Simulation summary

RbAgFeF6 (P4/nmm) by r2SCAN+U → cell volume per atom 16.4 A^3/atom
LiBO2 (R-3m) by HSE06 hybrid DFT → total magnetic moment per atom 0.00 μB per atom
Pt<sub>3</sub>TiTe<sub>6</sub> (P-31c, trigonal) by the learned potential PET-MAD, at its own relaxed structure and not DFT's → volume after relaxation with a machine learning potential 24.26 A^3/atom, MLIP formation energy (MLIP-relaxed structures) -0.508 eV atom⁻¹, ML-potential decomposition energy (negative if stable, all structures relaxed with the same potential) 80 meV atom⁻¹
Sc<sub>2</sub>GeF<sub>8</sub> (Pm, monoclinic) by r2SCAN+rVV10 → E<sub>f</sub> -3.68 eV atom⁻¹
SrAl<sub>2</sub>Si<sub>2</sub> (I4/mmm, tetragonal) by r2SCAN meta-GGA → cell volume per atom 21.3 A^3/atom
Sc5NiSi2 (Cmcm) by GGA-PBE → E<sub>f</sub> -0.61 eV atom⁻¹
GdIr<sub>2</sub>Pt<sub>3</sub> (P6/mmm, hexagonal) by r2SCAN meta-GGA → max. atomic moment 7.02 μ_B, μ<sub>0M</sub> 0.76 T, modulus of the electron spin polarization P(E<sub>F</sub>) 16 %, energy change from FM to the most stable non-FM ordering 1 meV per magnetic atom
MgNb2B6 (P6/mmm) by r2SCAN meta-GGA → shear modulus 182.9 GPa, Young's modulus 432 GPa
Ba<sub>4</sub>Cr<sub>2</sub>WMoO<sub>12</sub> (R-3m, rhombohedral) by r2SCAN+U → E<sub>f</sub> -2.75 eV atom⁻¹
La<sub>3</sub>Ir<sub>2</sub>PtGa<sub>3</sub> (P-62m, hexagonal) by r2SCAN meta-GGA → theoretical density 10.56 g/cm3, energy relative to competing phases 37 meV atom⁻¹, cohesive energy per atom 5.38 eV atom⁻¹, DOS at the Fermi level 0.68 per eV per atom
NiCoF<sub>5</sub> (Cc, monoclinic) by r2SCAN+U → total magnetic moment per atom 0.00 μB per atom
Li<sub>4</sub>Fe<sub>2</sub>Zr<sub>2</sub>O<sub>9</sub> (Pmma, orthorhombic) by r2SCAN+U → total magnetic moment per atom 0.00 μB per atom